Crystal	System	Theory	Total intrinsic atomic orbital charge on the outer waters [e]
[Ce(NO₃)(OH)(H₂O)₆]²⁺(aq)	capped square antiprismatic, singlet, ligand bound by 2 O; ligand, in any protonation state: nitrate	ωB97M-V/SMD//B3LYP-D4 with 12 explicit outer waters	0.61
[Ni(C₃H₄N₂)₂(OH)(H₂O)₃]+ in water	octahedral, triplet, ligand bound by 2 ring N, protonated at ring N ×2; ligand, in any protonation state: pyrazole	ωB97M-V/SMD//B3LYP-D4 with 12 explicit outer waters	0.03
[Mn(SO₄)(H₂O)₅]+ in water	octahedral, quintet, ligand bound by 1 sulfuryl O; ligand, in any protonation state: sulfate	ωB97M-V/SMD//B3LYP-D4 with 12 explicit outer waters	0.54
aqueous [As(H2PO4)2(OH)4]⁻	octahedral, singlet, ligand bound by 2 phosphoryl O, protonated at phosphoryl O ×4; ligand, in any protonation state: phosphate	ωB97M-V/SMD//B3LYP-D4 with 12 explicit outer waters	0.04